SnBi2Se2Te2 (space group R3m), nanosheet, 1 monolayer by HSE06 (remark: doubtful) => ionization energy 4.67 eV
Al4As3Sb (11-20) surface (space group R3m), t_film = 10.4 Å by PBE => ionization energy 5.03 eV
MgHgZn3S5 (space group R3m), (11-20) surface, 5.8 Å film by PBE+D3 => ionization energy 5.86 eV
BaH2 (100) surface (space group Pnma), t_film = 6.6 Å by HSE06@PBE => ionization energy 5.40 eV
Al2B2N3P (010) surface (space group Cm), t_film = 4.0 Å by PBEsol => ionization energy 5.05 eV
tetragonal BaFe2As2 (space group I4/mmm), (100) surface, 3.9 Å film by PBEsol (remark: doubtful) => ionization energy 4.46 eV
CaCd2P2 (11-20) surface (space group P-3m1), t_film = 8.5 Å by HSE06 => ionization energy 4.64 eV
CdZnTe2 (space group P3m1), (11-20) surface, 4.5 Å film by HSE06@PBE => ionization energy 6.12 eV
rock-salt MgSe (110) surface (space group Fm-3m), t_film = 7.8 Å by LAK => ionization energy 5.46 eV
GeHfO4 (010) surface (space group P21/m), t_film = 5.8 Å by HSE06@PBE => ionization energy 9.03 eV
hexagonal ZnS (10-10) surface, t_film = 9.8 Å by PBEsol => ionization energy 5.97 eV; vs experimental value: ZnS (phase not stated): ionisation energy 7.5 eV
wurtzite SnC (11-20) surface, H-terminated 5.3 Å slab by PBEsol => ionization energy 4.98 eV
GaAlO3 (11-20) surface (space group R3c), t_film = 4.9 Å by PBEsol+D3(BJ) => ionization energy 6.86 eV
AgGaNBr (11-20) surface (space group R3m), t_film = 10.0 Å by r2SCAN+D3(BJ)-ATM+SOC => ionization energy 6.43 eV
AlBNP (11-20) surface (space group P3m1), t_film = 9.5 Å by HSE06@PBE => ionization energy 5.48 eV
GeSiO4 (110) surface (space group I41md), t_film = 4.3 Å by HSE06@PBE => ionization energy 10.05 eV